First-principles data

NbTaV2C4 in No. 47 was studied in r2SCAN+SOC, where its volume equals 10.2 Å³ per atom.
Hg2Cd2S3Se in No. 25 was studied in DFT-PBEsol, where its formation energy equals -0.41 eV per atom.
Within DFT-PBEsol, Na2TaBiO6 in R3 (-0.8% biaxial strain in the (10-10) plane) is found to have a lowest optical phonon at the zone centre (negative if imaginary) of 32.56 cm⁻¹, a mean electronic relative permittivity of 5.858 and a long-wavelength refractive index (mean over directions) of 2.420.
Sc2MgN in No. 166 was studied in MACE-MPA-0 (machine-learned potential), where its volume equals 17.8 Å³ per atom.